{"compound": "Sc4Zr2Al2SiC", "space_group": "I4/mmm, no. 139", "method": "LAK", "remark": "doubtful: it includes the strain energy of another functional's geometry", "enthalpy of mixing ΔH_mix from the P4/mmm end members Sc2ZrAlC and Sc2ZrAlSi [meV per atom]": -2.246}